At the LAK on r2SCAN geometries level, an O atom (bonded to 1 In and 2 Ga; 3.68 Å from the defect) at an O vacancy (charge +2; the missing O was bonded to 1 In and 2 Zn; nearest metals Zn at 1.9 Å, Zn at 2.3 Å, In at 2.4 Å, Zn at 3.3 Å and In at 3.3 Å) in a-InGaZnO4 model prepared by cooling at 270 K/ps (remark: such values missed their lab check; a learned potential made the glass) shows a C_Q(¹⁷O) of 4.31 MHz.